DFT results

According to GGA-PBEsol, Lu₁₅MgTi₇SbO₄₀ in P1, triclinic (compare: mixture) has a PBEsol equilibrium volume of 13.75 Å3/atom and an E_form at the PBEsol level of -3.279 eV atom⁻¹.

At the r²SCAN level, Y₅Zr₃N₈(01-12) surface in R-3m, rhombohedral shows a specific surface energy of 1.3 J/m2.

At the r²SCAN level, WIr₈Tl in Cmcm, orthorhombic shows a crystal density of 19.99 g/cc, an energy above the convex hull of competing phases of 69 meV/atom, an atomization energy per atom of 6.79 eV atom⁻¹ and an electronic density of states at the Fermi level N(E_F) of 0.69 per eV per atom.

At the r²SCAN+rVV10 level, Ba₄As₂Te in I-42d, tetragonal shows a volume of 37 Å3/atom.

According to r²SCAN, Ta₂IrAl₃ in P4/mmm, tetragonal has a net transport spin polarization along the majority-spin direction of 0.00 %, a minimum plasma frequency over all directions of 4.17 eV, a highest Drude plasma frequency along any direction of 4.82 eV, a ρλ product of 17.0 10⁻¹⁶ Ω m², a ρλ along the best axis of 15.1 10⁻¹⁶ Ω m² and a highest ρλ among the transport axes of 18.1 10⁻¹⁶ Ω m².

At the r²SCAN level, TiAu₂Al₅ in Pmma, orthorhombic shows a volume of 16 Å3/atom.

At the r²SCAN+rVV10 level, AgAlP2S6 in P21 shows a formation energy from the elements of -0.5 eV atom⁻¹.

According to r²SCANh, CuCdAlS₃ in Cm, monoclinic has a calculated direct band gap of 1.81 eV, a calculated band gap in the presence of spin-orbit coupling of 1.81 eV, a crystal density of 4.05 g/cc and an energy above the convex hull of competing phases of 29 meV/atom.